At the LAK on r2SCAN geometries level, a Zn atom (bonded to 4 O; to 5 O without the defect; 2.56 Å from the defect) at an O vacancy holding two H (charge +2; as one H on metal and a hydroxyl; the missing O was bonded to 4 Zn; nearest metals Zn at 1.7 Å, Zn at 2.0 Å, Zn at 2.2 Å, Zn at 2.6 Å and In at 3.1 Å) in amorphous In-Zn-O with In:Zn = 1:5 (remark: such values missed their lab check; a learned potential made the glass; includes a lasting rearrangement of the glass) shows a quadrupole coupling C_Q of ⁶⁷Zn of -23.4 MHz. According to HSE06 on r2SCAN geometries, a Zn atom (bonded to 4 O; 3.84 Å from the defect) at interstitial H (charge -1; as a hydroxyl; nearest metals Ga at 2.4 Å, Zn at 2.6 Å, In at 3.0 Å, Ga at 3.1 Å and Ga at 3.5 Å) in amorphous In-Ga-Zn oxide (In:Ga:Zn = 1:2:1) (remark: such values missed their lab check; a learned potential made the glass; it may ionize in a larger cell; metals trap two of the electrons, and in HSE06 such forms are almost never as stable as charge +1) has a quadrupole coupling C_Q of ⁶⁷Zn of -11.1 MHz.